When the gas-phase electron–CFBrI₂ collision process yielding the CFBrI⁺ fragment ion, a neutral I atom and 2 free electrons is calculated with PBE0-D3(BJ)//ωB97X-D3(BJ), the thermochemical threshold energy at 0 K is 9.61 eV.

We ran r2SCAN-D4//ωB97X-D3(BJ) on the gas-phase ion-pair formation e⁻ + ZrCpF2 → ZrCpF⁺ + F⁻ + e⁻ (remark: not checked against measurements) and found that its thermochemical threshold energy at 0 K is 9.56 eV.

We ran ωB97M-V//ωB97X-D3(BJ) on e + VCl → V+ + Cl- + e (ion-pair production, gas phase) (remark: not checked against measurements) and found that its thermochemical threshold energy at 0 K is 7.31 eV.

We ran PBE0-D3(BJ)//ωB97X-D3(BJ) on the gas-phase ion-pair dissociation e⁻ + HCOCl → ClCO⁺ + H⁻ + e⁻ (remark: not checked against measurements) and found that its thermochemical threshold energy at 0 K is 11.62 eV.

When the gas-phase dissociative electron attachment e⁻ + As(OEt)2 → As(OEt) + OEt⁻ is calculated with r2SCAN-D4//ωB97X-D3(BJ) (remark: not checked against measurements), the thermochemical threshold energy at 0 K is 1.35 eV.

We ran B2GP-PLYP-D3(BJ)//ωB97X-D3(BJ) on the gas-phase electron–TaF₅(AsH₃) collision process yielding the TaF₄(AsH₃)⁺ fragment ion, a neutral F atom and 2 free electrons (remark: not checked against measurements) and found that its thermochemical threshold energy at 0 K is 12.79 eV.

We ran r2SCAN-D4//ωB97X-D3(BJ) on the RuClBr₂ + Br⁻ channel of DEA to gaseous RuClBr₃ (remark: not checked against measurements) and found that its thermochemical threshold energy at 0 K is -1.13 eV.

When the gas-phase DEA channel Ir(C₂H₄)(CO) + e⁻ → Ir(CO)⁻ + C₂H₄ is calculated with PBE0-D3(BJ)//ωB97X-D3(BJ) (remark: not checked against measurements; includes a large, rough spin-orbit shift), the thermochemical threshold energy at 0 K is 0.57 eV.

We ran CCSD(T)//ωB97X-D3(BJ) on the gas-phase ion-pair dissociation e⁻ + ZrFCl₂ → ZrFCl⁺ + Cl⁻ + e⁻ (remark: not checked against measurements) and found that its thermochemical threshold energy at 0 K is 9.07 eV.

When the gas-phase dissociative ionization e⁻ + GeH2MeCl → GeH2Cl⁺ + CH3 + 2 e⁻ is calculated with CCSD(T)//ωB97X-D3(BJ) (remark: not checked against measurements), the thermochemical threshold energy at 0 K is 11.38 eV.

We ran CCSD(T)//ωB97X-D3(BJ) on the gas-phase dissociative ionization e⁻ + BCl(PH3) → BCl + PH3⁺ + 2 e⁻ (remark: not checked against measurements; a ground state's spin is unsure; the neutral has a lower form) and found that its thermochemical threshold energy at 0 K is 9.81 eV.

When the gas-phase dissociative ionization e⁻ + SiEtF3 → SiF3 + C2H5⁺ + 2 e⁻ is calculated with r2SCAN-D4//ωB97X-D3(BJ) (remark: not checked against measurements), the thermochemical threshold energy at 0 K is 12.11 eV.

When the gas-phase electron–SiFI collision process yielding the SiI⁺ fragment ion, a neutral F atom and 2 free electrons is calculated with ωB97M-V//ωB97X-D3(BJ) (remark: not checked against measurements), the thermochemical threshold energy at 0 K is 13.30 eV.

When the gas-phase ion-pair formation e⁻ + CNMe → NMe⁺ (rearranged) + C⁻ + e⁻ (parent molecule: methyl isocyanide) is calculated with ωB97M-V//ωB97X-D3(BJ) (remark: not checked against measurements), the thermochemical threshold energy at 0 K is 15.03 eV.

We ran PBE0-D3(BJ)//ωB97X-D3(BJ) on the gas-phase dissociative electron attachment e⁻ + CH2=CMeCOOMe → CH3OCO⁻ + CH3CCH2 (parent molecule: methyl methacrylate) (remark: not checked against measurements) and found that its thermochemical threshold energy at 0 K is 3.11 eV.

We ran B2GP-PLYP-D3(BJ)//ωB97X-D3(BJ) on the gas-phase ion-pair dissociation e⁻ + PO₂(OH) → PO(OH)⁺ + O⁻ + e⁻ (remark: not checked against measurements) and found that its thermochemical threshold energy at 0 K is 14.44 eV.

We ran r2SCAN-D4//ωB97X-D3(BJ) on the gas-phase ion-pair formation e⁻ + TiF(NMe2) → TiF⁺ + NMe2⁻ + e⁻ (remark: not checked against measurements) and found that its thermochemical threshold energy at 0 K is 10.22 eV.

When the gas-phase dissociative ionization e⁻ + RhF2Cl → RhF2 + Cl⁺ + 2 e⁻ is calculated with PBE0-D3(BJ)//ωB97X-D3(BJ) (remark: not checked against measurements), the thermochemical threshold energy at 0 K is 15.06 eV.

When the dissociative (e,2e) reaction of gas-phase WF₄Cl leading to neutral WF₃Cl and the F⁺ ion is calculated with ωB97M-V//ωB97X-D3(BJ) (remark: not checked against measurements; a ground state's spin is unsure), the thermochemical threshold energy at 0 K is 22.21 eV.

When the gas-phase dissociative ionization e⁻ + GaMeCl → GaCl⁺ + CH3 + 2 e⁻ is calculated with r2SCAN-D4//ωB97X-D3(BJ) (remark: not checked against measurements), the thermochemical threshold energy at 0 K is 10.70 eV.

We ran r2SCAN-D4//ωB97X-D3(BJ) on the gas-phase ion-pair formation e⁻ + Si(iPr)F2 → SiF2⁻ + iPr⁺ + e⁻ (remark: not checked against measurements) and found that its thermochemical threshold energy at 0 K is 8.49 eV.

We ran B2GP-PLYP-D3(BJ)//ωB97X-D3(BJ) on the gas-phase dissociative ionization e⁻ + CF2Cl → CF2 + Cl⁺ + 2 e⁻ (remark: not checked against measurements) and found that its thermochemical threshold energy at 0 K is 14.98 eV.

We ran B2GP-PLYP-D3(BJ)//ωB97X-D3(BJ) on the gas-phase ion-pair formation e⁻ + SrCp2 → SrCp⁺ + Cp⁻ + e⁻ (remark: not checked against measurements) and found that its thermochemical threshold energy at 0 K is 6.98 eV.

When the gas-phase electron–PCl₃ collision process yielding the PCl₂⁺ fragment ion, a neutral Cl atom and 2 free electrons is calculated with CCSD(T)//ωB97X-D3(BJ) (remark: not checked against measurements), the thermochemical threshold energy at 0 K is 11.81 eV.